{"compound": "rhombohedral NaTaN2", "space_group": "R-3m", "system": "lattice fixed to that of CuTaN2", "method": "TPSS", "mean electron mass [electron masses]": 0.77}
{"compound": "YSc2In2N5", "space_group": "I4/mmm", "method": "SevenNet-l3i5 (machine-learned potential)", "volume [Å³ per atom]": 13}